Within rev-vdW-DF2//r²SCAN+rVV10, the reaction O-H* + O-AlEt2* → (O)2AlEt* + C2H6 (later ligand exchange; following O-H* + AlEt3 → O-AlEt2* + C2H6; the grafted Al is bonded to one O and one OH of the surface) on hydroxylated α-Al2O3 substrate, (0001) face, bridging OH site density 15.3 nm⁻² (lateral cell area of 1.37 nm²) (remark: not checked against measurements) is found to have a reaction energy (to the separated products, at the best site found) of -1.63 eV.

An O atom (neighbours Ga at 1.87 Å (which has 5 O), Ga at 1.95 Å (6 O), Ga at 2.06 Å (6 O), Ga at 2.09 Å (5 O)) in amorphous InGaO_x (In/Ga = 1/5) (quenched structure 2, no defects, broadening of 1 eV, energy axis shifted so the ZnO peak matches experiment) was studied in LAK with a full core hole on r²SCAN geometries (remark: not checked against measurements; a learned potential made the glass), where its peak cross-section of the O K-edge absorption (1st of 3 peaks) equals 1.13 Mb, its peak cross-section of the O K-edge absorption (2nd of 3 peaks) equals 0.89 Mb and its peak cross-section of the O K-edge absorption (3rd of 3 peaks) equals 0.76 Mb.

Within transition-state theory on RPBE with r²SCAN+rVV10's prefactor, a single Zn adatom at a B-type step on Zn(0001) (remark: the same calculation in r2SCAN+rVV10 missed its lab check on barriers; the prefactor is assumed, and may be tenfold off) is found to have a rate per path of descending the step by exchange (25 °C) of 9.4e+08 s⁻¹, a rate per path of descending the step by exchange (100 °C) of 3.6e+09 s⁻¹ and a rate per path of descending the step by exchange (250 °C) of 1.6e+10 s⁻¹.

A Si atom (bonded to 4 C at 1.88 to 1.91 Å; 4.5 Å from the defect's centre; 6.8 Å into the 4H-SiC from the interface) at interstitial H (charge +1; 4.8 Å into the 4H-SiC from the interface) in a stack of nitrided SiO2 on 4H-SiC(11-20) was studied in r²SCAN ΔSCF on HSE06 geometries (remark: atoms' shifts narrowly missed their lab check; one small model of the interface; the frozen core made Si's shifts 12% too large in test molecules), where its core-level Si 2p binding-energy shift (relative to the mean line inside the 4H-SiC without the defect) equals 0.40 eV.

Within harmonic transition-state theory on r²SCAN+rVV10//rev-vdW-DF2, the surface reaction CHCHCHCHCHCH_ads → CHCHCHCCHCH_ads + H_ads on single-crystal Rh(100) (remark: the same calculation in rev-vdW-DF2 missed its lab check on barriers) is found to have a log10 of the forward rate constant in s⁻¹ (200 °C) of 8.9, a log10 of the forward rate constant in s⁻¹ (300 °C) of 9.7, a log10 of the forward rate constant in s⁻¹ (400 °C) of 10.3 and a log10 of the backward rate constant in s⁻¹ (300 °C, per site at unit coverages) of 7.2.

the reaction CHCHCHCHCHC* → CHCCHCHCHC* + H* on Pt(111) was studied in r²SCAN+rVV10//rev-vdW-DF2 (remark: not checked against measurements), where its reaction energy (each species adsorbed separately) equals -0.04 eV.

Within hybrid DFT (HSE06), Zn_Hf near the a-HfO2/a-InGa3Zn2O8 interface (d = 0.9 Å from interface 2 into a-HfO2, local coordination 6 × O) (remark: one site in one model; a metastable level; this method missed its lab check; includes rebonding) is found to have a vertical level above valence band of amorphous InGa3Zn2O8 (charge -1 to -2) of 2.82 eV, a relaxation energy after the vertical transition (charge -1 to -2) of 1.49 eV, a vertical level above valence band of amorphous InGa3Zn2O8 (charge -2 to -1) of 0.29 eV, a relaxation energy after the vertical transition (charge -2 to -1) of 1.04 eV and a mass-weighted displacement ΔQ between the charge states (-1/-2) of 6.5 amu^½ Å.

Within DFT (r2SCAN), one additional S atom incorporated in an amorphous TiN matrix (in one cell, at the highest saddle of the easiest endless path, with nearby atoms N 1.66, Ti 2.29, Ti 2.35, Ti 2.47, Ti 2.82 Å away, without zero-point energy) (remark: not checked against measurements; one hop may have a higher saddle; for H in metallic glasses such barriers are mostly above the measured ones; a learned potential made the glass) is found to have an activation energy of permeation (per atom, from triplet S2 gas) of 2.10 eV.

Within HSE06 on r²SCAN geometries, a Zn atom (bonded to 4 O; 3.44 Å from the defect) at an O vacancy holding two H (charge 0; as two H on metals; the missing O was bonded to 2 In and 1 Ga; nearest metals Ga at 1.8 Å, In at 2.1 Å, In at 2.5 Å, Ga at 3.0 Å and Zn at 3.0 Å) in a-InGaZnO (In:Ga:Zn = 2:3:1) (remark: such values missed their lab check; a learned potential made the glass) is found to have a quadrupole coupling C_Q of ⁶⁷Zn of 6.9 MHz.

Within r²SCAN on HSE06 geometries, a Cu substitutional in germanium (at the measured lattice, charge -1, spin 1, about C3v symmetry, nucleus: Cu with 4 Ge at 2.31 to 2.35 Å, part of the defect and with the most spin) (remark: transition-metal guests' couplings missed their lab check; the ground state is unsure; probably depends on the cell's size; sensitive to the k-mesh; rough, as it's sensitive to the k-mesh; the orbital term is left out, and may be large) is found to have an axial ⁶³Cu hyperfine coupling b (A∥ = a + 2b) of -24.1 MHz.

A Hf–Al defect pair (Hf_Si–Al_Si) in β-silicon nitride (space group P6_3/m, #176) (charge 0, spin 1/2, about Cs symmetry, nucleus: Si with 4 N at 1.69 to 1.77 Å, 3.39 Å from the atom with the most spin, mean of 2 alike) was studied in DD-PBE0 on HSE06 geometries, where its net spin on the atom (in its Voronoi cell) equals 0.000 electrons.

Within ωB97M-V//r²SCAN+rVV10, N2 adsorbed on bare hexagonal La2O3(0001) (molecular adsorbate, areal density 0.83 nm⁻²) is found to have an adsorption energy (negative if bound) of -0.20 eV.

the surface reaction AlH(CH3)2(ad) → AlH(CH3)(ad) + CH3(ad) on Al-terminated Al3Ta(110) after deposition of 17.2 Al atoms/nm² (lateral cell area: 1.4 nm²) was studied in r²SCAN+rVV10//rev-vdW-DF2 (remark: the same calculation in rev-vdW-DF2 missed its lab check on clean surfaces' barriers; the surface itself rearranges; the barrier may be too high, as the path starts above the reactants' lowest state), where its reverse activation barrier from the separately adsorbed products equals 0.04 eV.

Within DFT (r2SCAN), a vacancy–Mg defect pair (Vac_Ga–Mg_Ga) in beta-gallium oxide (on Ga bonded to 4 O at 1.84 Å on average and Ga bonded to 4 O at 1.84 Å on average, magnetization 2 μB per cell at charge +2 and 1 μB per cell at charge +1) (remark: the same atoms are lower as another defect; one charge would lose its carrier to a band; this method missed its lab check) is found to have a transition level above valence band (+2/+1) of -0.13 eV and a transition level below conduction band (+2/+1) of 3.15 eV.

An O atom (of a hydroxyl; neighbours Ga at 1.83 Å (which has 4 O), Zn at 1.92 Å (4 O); H at 0.981 Å; 0.98 Å from the defect) at interstitial H (charge +1; as a hydroxyl; nearest metals Ga at 2.4 Å, Zn at 2.6 Å, Ga at 2.7 Å, Ga at 2.9 Å and Zn at 3.0 Å) in a-InGaZnO (In:Ga:Zn = 1:3:2) (1 eV broadening, energies calibrated against the measured ZnO peak) was studied in r²SCAN with half a core hole (remark: such values missed their lab check; a learned potential made the glass), where its onset of the O K-edge absorption (where the cross-section reaches 0.25 Mb) equals 534.72 eV, its centroid of the O K-edge absorption (over 528 to 548 eV) equals 540.60 eV and its peak energy of the O K-edge absorption (the only peak) equals 539.2 eV.

Within PBEsol on r²SCAN geometries, Cd substituting for B in titanium diboride (space group P6/mmm, #191) (remark: not checked against measurements; may not be converged with the cell's size) is found to have a solution energy (against bulk Cd and bulk B) of 8.18 eV.